Simulation summary

* amorphous InGaZnO4, In atom (neighbours O at 2.08, 2.12, 2.12, 2.16 and 2.39 Å; nearest metal Zn at 3.25 Å; 2.48 Å from the defect) at an O vacancy (charge +1; the missing O was bonded to 1 In, 1 Ga and 1 Zn; nearest metals Ga at 1.9 Å, Zn at 2.3 Å, In at 2.5 Å, Zn at 3.2 Å and In at 3.4 Å): HSE06 on r2SCAN geometries (remark: a learned potential made the glass; it may ionize in a larger cell; this form is never the stable one in HSE06) net s spin on the atom (in its PAW sphere) 0.009 electrons, net p spin on the atom (in its PAW sphere) 0.004 electrons, net d spin on the atom (in its PAW sphere) 0.002 electrons